Q: What does PBEsol give for Ba3NBi in Pm-3m?
A: The volume per atom is 32.7 Å^3/atom.

Q: What does revPBE give for a (11-20)-oriented surface of MgO2Zn in P3m1 (9.9 Å thick film) (remark: doubtful: it includes the strain energy of another functional's geometry)?
A: The γ_surf is 0.99 J m-2.

Q: What does PBEsol give for Cd4S3Se in P-43m (remark: doubtful)?
A: The direction-averaged optical dielectric constant is 7.256.

Task: estimate the PBE0+D3(BJ)-ATM result for a nanosheet of Al3Ga5S4Se2Te2 (remark: doubtful: it includes the strain energy of another functional's geometry).
Answer: ΔE_mix vs. isostructural 2D Al4TeSeS2 and 2D Ga4TeSeS2 -1.851 meV/atom

Q: What does PBE give for a (001)-oriented surface of low cristobalite (silicon(IV) oxide) (5.3 Å thick film)?
A: The average nearest-neighbor distance ⟨d_NN⟩ is 1.587 Å, the slab thickness between the outermost nuclei is 4.476 Å and the closest atom–atom distance is 1.534 Å.

Task: estimate the PBEsol result for a (010)-oriented surface of Ca2SnO4 (dicalcium stannate) in Pbam (14.5 Å thick film).
Answer: average nearest-neighbor distance ⟨d_NN⟩ 2.132 Å, slab thickness between the outermost nuclei 13.26 Å and closest atom–atom distance 2.021 Å

Q: What does r2SCAN give for a neutral O interstitial (O_i) in Cu (copper) (27 atoms per supercell)?
A: The density of states within about 0.4 eV of the Fermi energy is 0.259 states/eV per atom.

Q: What does PBE+rVV10L give for a nanosheet of BrIn2P in Pmn2_1 (2L)?
A: The average electron effective mass is 0.28 m₀.

Task: estimate the r2SCAN result for Si substituting for In (site 2 of 3) in In5AlAs4P2 in Pmm2 (1 in 10) (remark: doubtful).
Answer: ΔE_sub 1.43 eV

Q: What does PBE0@PBE give for a (11-20)-oriented surface of YAlO3 (yttrium monoaluminate) in R-3c (10.6 Å thick film)?
A: The ionisation energy is 8.13 eV.

Task: estimate the r2SCAN result for a (100)-oriented surface of perovskite calcium manganese oxide in Pnma (10.7 Å thick film) (remark: not the ground state; doubtful: it includes the strain energy of another functional's geometry).
Answer: γ_surf 1.27 J m-2

Task: estimate the PBEsol result for a sheet of InGaS2 (remark: doubtful).
Answer: hole effective mass (harmonic mean over directions) 3.149 m₀